Calculated properties

crystal; symmetry; case; theory; remark; result
RhSi; No. 62; vacancy-assisted La migration, substitutional on the Si site, paired with a Si vacancy, b < a < c setting; PBEsol on r2SCAN geometries; "not checked against measurements; activation energies built on it missed their lab check"; "diffusion barrier along [010] 2.26 eV; upper bound on the migration barrier for three-dimensional diffusion 3.01 eV; highest transition-state energy among the impurity hops, referenced to the ground-state impurity–vacancy complex 2.26 eV"
TiAl3; No. 139; vacancy-assisted Cd migration, occupying the Al lattice site, associated with a missing Al atom; optB86b-vdW on r2SCAN geometries; "not checked against measurements; an upper bound; activation energies built on it missed their lab check"; "barrier to migration parallel to the (001) plane 0.88 eV; upper bound on the migration barrier for three-dimensional diffusion 1.43 eV; highest transition-state energy among the impurity hops, referenced to the ground-state impurity–vacancy complex 0.79 eV"
interstitial B transport along the Σ3 (112)[1-10] symmetric tilt grain boundary of CsCl-prototype RuAl; -; -; RPBE; not checked against measurements; "migration energy barrier in the [1-10] direction 1.75 eV; migration energy barrier in the [11-1] direction 2.41 eV; excess migration barrier over bulk for the easiest direction 0.45 eV; migration barrier in the easiest direction minus the bulk's, plus the segregation energy -0.83 eV"
TiSi; Pnma; Mo migration by the interstitial mechanism, axes b < c < a; r2SCAN; not checked against measurements; "diffusion barrier along [010] 0.78 eV; E_m (3D) 1.14 eV; dissolution energy of Mo at the rate-limiting saddle point (reference: bulk molybdenum) 6.25 eV; energy of the true interstitial relative to the lowest-energy configuration, in which it occupies a host site 0.15 eV; activation energy for migration as a true interstitial, with no stop on a host atom's site 0.62 eV"